tetragonal CaCu5In in #119 / r2SCAN / interband contribution to ε_2 at 3 eV: 8.4 / interband contribution to ε_2 at 5 eV: 5.2
monoclinic Mg4Rh2In3 in #12 / r2SCAN / interband contribution to ε_2 at 0.5 eV: 59 / interband contribution to ε_2 at 0.75 eV: 41 / interband contribution to ε_2 at 1 eV: 30 / interband contribution to ε_2 at 1.25 eV: 23 / interband contribution to ε_2 at 1.5 eV: 17 / interband contribution to ε_2 at 2 eV: 14
monoclinic Y2PtZn in #11 / r2SCAN / interband contribution to ε_2 at 0.5 eV: 66 / interband contribution to ε_2 at 0.75 eV: 57 / interband contribution to ε_2 at 1 eV: 39 / interband contribution to ε_2 at 1.25 eV: 30 / interband contribution to ε_2 at 1.5 eV: 22 / interband contribution to ε_2 at 2 eV: 11
Mg2Ni3Si in R-3m / r2SCAN / interband contribution to ε_2 at 0.5 eV: 76 / interband contribution to ε_2 at 0.75 eV: 56 / interband contribution to ε_2 at 1 eV: 52 / interband contribution to ε_2 at 1.25 eV: 42 / interband contribution to ε_2 at 1.5 eV: 26 / interband contribution to ε_2 at 2 eV: 15
cubic ZrNi4Ga in #216 / r2SCAN / interband contribution to ε_2 at 0.5 eV: 118 / interband contribution to ε_2 at 0.75 eV: 54 / interband contribution to ε_2 at 1 eV: 35 / interband contribution to ε_2 at 1.25 eV: 37 / interband contribution to ε_2 at 1.5 eV: 31 / interband contribution to ε_2 at 2 eV: 18
monoclinic PdAu6Zn2 in #12 / r2SCAN / interband contribution to ε_2 at 0.5 eV: 84 / interband contribution to ε_2 at 0.75 eV: 42 / interband contribution to ε_2 at 1 eV: 28 / interband contribution to ε_2 at 1.25 eV: 27 / interband contribution to ε_2 at 1.5 eV: 18 / interband contribution to ε_2 at 2 eV: 8.3
hexagonal Mg2Ag in #189 / r2SCAN / interband contribution to ε_2 at 3 eV: 4.1 / interband contribution to ε_2 at 5 eV: 1.3
tetragonal Zr4Zn3Al in #123 / r2SCAN / interband contribution to ε_2 at 3 eV: 15 / interband contribution to ε_2 at 5 eV: 8.2